Computed values

Q: What does optB88-vdW//rev-vdW-DF2 give for CH2CH* dissociation to CH2C* + H* at the (211) surface of rhodium (remark: the same calculation in rev-vdW-DF2 missed its lab check)?
A: The activation energy from the adsorbed reactant is 0.48 eV.

Q: What does r2SCAN+rVV10 give for monoclinic (P21/c) HfO2 with Te on 6.25% of the cation sites (stress-free, one quasi-random Hf30Te2O64 cell)?
A: The effective coordination number of tellurium is 4.1, the mean bond length of tellurium atoms is 2.028 Å, the effective coordination number of hafnium is 6.8, the mean bond length of hafnium atoms is 2.129 Å, the effective coordination number of oxygen is 3.4 and the mean bond length of oxygen atoms is 2.127 Å.

Q: What does rev-vdW-DF2 give for an adsorbed nickel cluster of 3 atoms on single-layer WSe2 (lowest-energy structure found, unreacted with the surface) (remark: the same calculation in r2SCAN+rVV10 missed its lab check; an atom lies within the surface; rests on an intact structure that is metastable against reacting with the surface; the flat form isn't level)?
A: The energy to remove one atom from the cluster as an isolated adatom is 0.35 eV.

Task: estimate the RPBE on r2SCAN geometries result for the recoil ejection of SiCl from the surface of initially clean asymmetric-dimer Si(100)-p(2×2) with HCl added to a coverage of 3.4 × 10¹⁴ cm⁻² (entire SiCl fragment knocked perpendicularly away from the surface, initially held by 3 Si–Si bonds with its Si atom 1.95 Å lower than the highest atom, lateral cell area 1.18 nm², 0 K) (remark: the same calculation in r2SCAN missed its lab check on differences between elements' cohesive energies).
Answer: single-point removal energy of neutral SiCl with no geometry optimization 5.49 eV

Task: estimate the r2SCAN+rVV10 result for the (0001) face of α-quartz (SiO2), originally adsorbate-free and capped by Si-O-Si bridges, with 1.4 × 10¹⁴ O atoms/cm² each replaced by 2 F (A = 1.44 nm² per surface cell).
Answer: vacuum potential energy step change from the unmodified surface, relative to the deep-slab potential 0.14 eV

Q: What does DD-r2SCAN give for a substitutional Pt impurity at the Ga site in indium gallium zinc oxide InGaZnO4 (space group P2/m, monoclinic) (ordered cations, spin moment of 1 μB in the +2 charge state and 0 μB in the +1 charge state)?
A: The (+1/+2) defect level above the top of the valence band is 0.91 eV and the (+1/+2) defect level below the bottom of the conduction band is 3.17 eV.

Task: estimate the r2SCAN result for an O atom (bonded to 2 In, 1 Ga and 1 Zn; 3.96 Å from the defect) at interstitial H (charge -1; as H on metal; nearest metals Ga at 1.7 Å, Zn at 1.8 Å, Zn at 2.7 Å, Ga at 3.0 Å and Ga at 3.1 Å) in amorphous In-Ga-Zn-O (In:Ga:Zn = 2:2:1) (remark: such values missed their lab check; a learned potential made the glass; usually not the lowest form at this charge).
Answer: electric quadrupole coupling constant C_Q of the O-17 nucleus 1.40 MHz and quadrupolar asymmetry 0.71

Q: What does PW6B95-D3(BJ)//ωB97X-D3(BJ) give for the gas-phase abstraction Rh(cod)Cp + OH → Rh(cyclo[CH2CH2CHCHCH2CHCHCH])Cp + H2O (cod: 1,5-cyclooctadiene) (remark: the same calculation in ωB97M-V missed its lab check on activation energies)?
A: The ΔH‡ (298 K, doublet path, vs. separated reactants) is -6.9 kJ/mol.

Q: What does ωB97X-D3(BJ) give for gas-phase abstraction from RhCl(PF3)2 by SiCl3 to form Rh(PF3)2 and SiCl4?
A: The q_Rh (Hirshfeld, product 1) is 0.07 e, the new Si–Cl bond length in the second product is 2.02 Å, the Si-Cl Mayer BO (bond formed, product 2) is 1.25 and the Si Hirshfeld charge (product 2) is 0.34 e.

Q: What does PBE0-D3(BJ)//ωB97X-D3(BJ) give for IrF2⁻ formation through loss of neutral OH in DEA to gaseous IrF2(OH) (remark: not checked against measurements)?
A: The thermodynamic threshold (T = 0 K) is 0.04 eV.

Q: What does harmonic transition-state theory on RPBE//rev-vdW-DF2 give for the reaction Ru(PhEt)(chd)* → Ru(cyclo[C(CHCH3)CHCHCHCHCH])(chd)* + H* on Ru(0001) precovered with 0.6 PhEt per nm² (1.59 nm² cell, PhEt: ethylbenzene, chd: 1,3-cyclohexadiene) (remark: any barrier to entering the layer is left out; may be too fast, as any rise to the separated fragments isn't counted)?
A: The decadic logarithm of the reactive sticking coefficient at 300 °C in the absence of blocking by the layer is -14.9.

Task: estimate the r2SCAN+rVV10 result for the reaction Si-H + HF → Si-F + H2 of one molecule with one Si-H bond in Si-rich hydrogenated amorphous silicon nitride (a-SiN:H, 13 at.% H, Si52N56H16 supercell) (at one 1.49 Å bond picked for a low transition state, with the attacked Si bonded to 1 H, 2 N and 1 Si, and the leaving H to 1 Si) (remark: the glass is a bond-switching model).
Answer: ZPE(pre-reaction complex) − ZPE(free molecule) − ZPE(empty glass) 0.07 eV, zero-point energy correction to the transition-state energy relative to the free gas and the empty glass -0.02 eV and zero-point contribution to the reaction energy (referenced to the isolated molecule and the empty glass, by-product in the gas phase) -0.13 eV

Task: estimate the a collision-limit estimate on CCSD(T)//PBE0-D3(BJ) result for the gas-phase reaction ZrPh(NMe2)3 → Zr(NMe2)3 + Ph (remark: not checked against measurements).
Answer: upper-bound log10 k(p→∞) at 200 °C, with k in s⁻¹ -20.7, upper-bound log10 k(p→∞) at 300 °C, with k in s⁻¹ -13.7 and upper-bound log10 k(p→∞) at 400 °C, with k in s⁻¹ -8.9

Q: What does optB88-vdW//rev-vdW-DF2 give for CH3CH2CHCH adsorbed on Si-terminated PtSi(011) (axes b < a < c) (remark: the same calculation in rev-vdW-DF2 missed its lab check)?
A: The formation energy relative to CH4(g) and H2(g) is 2.49 eV.

Q: What does rev-vdW-DF2 give for the reaction EtCpH* → (EtCp)* + H* on Ni/Si-terminated NiSi(010) (axes b < a < c) (EtCpH: 1-ethylcyclopentadiene) (remark: this method missed its lab check)?
A: The activation energy from the adsorbed reactant is 0.98 eV and the apparent activation barrier, referenced to the gas-phase reactant is -1.46 eV.

Q: What does LDA give for ZrO2 with the monoclinic P21/c structure and 6.25% cationic substitution by Ce (ε_xx = ε_yy = -2% referred to the polar phase's (001) plane, this phase's own lowest-energy orientation, one SQS realization, Zr30Ce2O64) (remark: not checked against measurements)?
A: The orientationally averaged static dielectric constant, clamped cell is 19.4, the ε_⊥ at constant strain (long axis ∥ film normal, twofold axis in the film plane) is 16.6, the direction-averaged optical permittivity is 5.47, the lowest principal clamped static permittivity ε^S is 16.4, the middle principal static relative permittivity at fixed strain is 20.1 and the maximum principal static dielectric constant, strain-clamped is 21.6.

Task: estimate the HSE06 result for a substitutional Os impurity at the Hf site in monoclinic HfO2 (spin-polarized, total moment 2 μB at charge state +2 and 3 μB at charge state +1) (remark: a lower electronic state was found; the host also self-traps holes; such energies were too low in their lab check).
Answer: vertical excitation energy from the VBM to the defect level, initial charge state +2 3.06 eV

Q: What does r2SCAN + one-dimensional multiphonon theory with HSE06 coupling give for a substitutional Re impurity at the Si site in β-Si3N4 (space group P63/m, hexagonal) (μ_tot(q = -1) = 0 μB, μ_tot(q = -2) = 1 μB, q = -2 in a metastable atomic configuration) (remark: one charge is never the lowest (negative U); the carrier changes its orbital on the way; from an extrapolated curve; such values missed their lab check badly, and real capture can be far faster)?
A: The direct NMP electron capture cross section, 300 K, charge state -1 is 2.4e-17 cm².

Task: estimate the HSE06//r2SCAN+rVV10 result for the reaction H(g) → H(surface) on H/InP(110) with 10.9 H atoms nm⁻² adsorbed on the originally clean surface (A = 1.47 nm² per surface cell) (remark: r2SCAN+rVV10 missed its lab check on metals; a rebuilt layer, which a real surface needn't reach).
Answer: average ΔE of reaction over the coverage range from zero to the present coverage -2.35 eV

Q: What does HSE06 on r2SCAN+rVV10 geometries give for wurtzite AlN with Mg on 8.33% of the cation sites and Ta on 4.17% of the cation sites (stress-free, one quasi-random Al42Mg4Ta2N48 cell, uniform polarization reversal through the layered hexagonal structure) (remark: not checked against measurements)?
A: The ferroelectric switching energy barrier is 172.3 meV per formula unit.

Task: estimate the HSE06 at r2SCAN's lattice result for Sr on Hf's site next to interstitial H in HfZrO4 (space group Pc) (polar orthorhombic phase, Hf and Zr in alternate (001) planes, charge -1, C1 symmetry).
Answer: length of the defect's H-O bond 0.967 Å and H···O distance from the defect H atom to the nearest acceptor it points toward 1.956 Å

Q: What does LDA give for (Pb + F)-doped rutile TiO2 (8-f.u. cell, 1 Ti replaced with Pb, 2 O replaced with F) (minimum-energy arrangement among those tried, cell and ions relaxed to zero stress, Imm2, a ≤ b along the undistorted rutile axes) (remark: not checked against measurements)?
A: The length of lattice vector a is 4.917 Å, the b lattice parameter is 4.917 Å, the lattice constant c is 2.957 Å, the volume per formula unit is 35.22 Å^3 and the maximum absolute deviation of the lattice angles α, β, γ from 90° is 9.8 degrees.

Task: estimate the transition-state theory on PBE0-D3(BJ) result for the gas-phase reaction Sn(NMe2)4 + H2O → Sn(NMe2)3(OH) + HNMe2 (remark: not checked against measurements; the reactants first form a complex; the barrier from the reactants' complex may be much higher).
Answer: log10(k_obs/s⁻¹) under pseudo-first-order conditions, 100 Pa co-reactant, 200 °C 3.3, log10(k_obs/s⁻¹) under pseudo-first-order conditions, 100 Pa co-reactant, 300 °C 3.3 and log10(k_obs/s⁻¹) under pseudo-first-order conditions, 100 Pa co-reactant, 400 °C 3.3

Q: What does HSE06 (relaxed in HSE06) give for N on O's site in amorphous In-Zn oxide (In:Zn = 1:3) (at an O site originally bonded to Zn at 1.95 Å, Zn at 1.98 Å, Zn at 2.01 Å, In at 2.22 Å, Fermi level at the conduction band minimum, against ½N2 and ½O2) (remark: a learned potential made the glass; not checked against measurements, and a related check on crystals missed; one site in one model)?
A: The formation energy in charge state +1 is 5.73 eV, the formation energy in charge state 0 is 4.76 eV and the formation energy in charge state -1 is 3.63 eV.